Computed values

adsorbed SiH$_{3}$ on a CoSi(100) surface terminated by cobalt and silicon and already carrying 2.6 acetylacetonate ligands per square nanometer, 1.56 nm² cell, acac: acetylacetonate by rev-vdW-DF2 -> closest Si(ads)–Co(surf) contact 2.26 Å, shortest silicon-silicon bond from adsorbate to surface 2.69 Å, closest H(ads)–Co(surf) contact 1.58 Å, longest intra-adsorbate Si-H bond length 1.71 Å
a-Ga-Zn-O (cation ratio Ga:Zn = 2:1), Zn atom (with a share of the trapped electrons; neighbours O at 2.01, 2.10 and 2.11 Å; nearest metal Ga at 2.40 Å; 1.58 Å from the defect) at an O vacancy with one H 2.5 Å away (charge -1; as H on metal; the missing O was bonded to 2 Ga and 2 Zn; the metals nearest to the vacant site are Zn at 1.6 Å, Ga at 2.1 Å, Ga at 2.2 Å, Zn at 2.4 Å and Ga at 3.6 Å) by LAK on r²SCAN geometries (remark: such values missed their lab check; a learned potential made the glass; metals trap two of the electrons) -> QCC C_Q for Zn-67 24.5 MHz, quadrupolar asymmetry 0.48